Task: estimate the DFT-r2SCAN result for the Mg-Ru-Ga compound MgRuGa (space group I4mm).
Answer: interband imaginary permittivity ε″ at 3 eV 10 and interband imaginary permittivity ε″ at 5 eV 9.4

Task: estimate the DFT-r2SCAN result for ordered La4Ge2.5Si0.5 (space group I-4).
Answer: average atomic basin volume of lanthanum from Bader analysis 24.9 Å^3, average atomic basin volume of germanium from Bader analysis 35.7 Å^3 and average atomic basin volume of silicon from Bader analysis 35.6 Å^3

Q: What does DFT-r2SCAN give for the rubidium lithium neptunium oxide RbLi6NpO6 (space group R-3m)?
A: The effective mass of conduction electrons within the a–b plane is 20 mₑ and the c-axis electron effective mass is 33 mₑ.

Task: estimate the DFT-r2SCAN result for the Ca-Mg-Pd compound Ca16Mg12Pd (space group Cm).
Answer: average atomic basin volume of calcium from Bader analysis 20.5 Å^3, average atomic basin volume of magnesium from Bader analysis 46.0 Å^3 and average atomic basin volume of palladium from Bader analysis 54.4 Å^3

Q: What does DFT-r2SCAN give for the rubidium strontium lead fluoride Rb2SrPbF6 (space group Fm-3m)?
A: The electric field gradient Vzz at Rb is 0.00 ×10²¹ V/m², the electric field gradient Vzz at Sr is 0.00 ×10²¹ V/m², the electric field gradient Vzz at Pb is 0.00 ×10²¹ V/m², the electric field gradient Vzz at F is 0.84 ×10²¹ V/m² and the EFG asymmetry (F) is 0.00.

Task: estimate the DFT-r2SCAN result for the Y-Pd-Cu-Ga compound Y2Pd4CuGa3 (space group P-4m2).
Answer: n(Y 4d) per atom summed over filled states 1.9, barycentre of the filled part of the Y 4d band referenced to the Fermi energy -2.61 eV, n(Pd 4d) per atom summed over filled states 9.3, barycentre of the filled part of the Pd 4d band referenced to the Fermi energy -3.65 eV, n(Cu 3d) per atom summed over filled states 9.7 and barycentre of the filled part of the Cu 3d band referenced to the Fermi energy -2.82 eV

Task: estimate the r²SCAN+U result for ZnMnP2O7 (space group P-1).
Answer: electric field gradient Vzz at Zn 3.22 ×10²¹ V/m², EFG asymmetry (Zn) 0.25, magnitude of the Zn quadrupole coupling constant 9.51 MHz, highest-frequency Zn NQR line 2.82 MHz, electric field gradient Vzz at Mn 6.77 ×10²¹ V/m² and EFG asymmetry (Mn) 0.13

Q: What does DFT-r2SCAN give for the samarium plutonium oxide SmPu2O6 (space group P-3m1) (remark: 4f levels left out)?
A: The net magnetic moment excluding 4f moments is 7 μB per formula unit, the μ₀M (excl. 4f moments) is 0.69 T and the percent spin polarization at the Fermi level excluding 4f moments is 100.